Simulation summary

r2SCAN+rVV10 run on TiN(111), with a full layer of O in the places of the next N, and H on one O in three, reaction O-H* + MoO2(acac)2 → O-MoO2(acac)* + Hacac (MoO2(acac)2 = bis(acetylacetonato)dioxomolybdenum), 1.62 nm² cell (remark: this method missed its lab check on barriers; a structure isn't fully relaxed; includes a rearrangement of the surface; other bonds change too; the path was followed in a higher electronic state) finished: Ea from the adsorbed state = 1.68 eV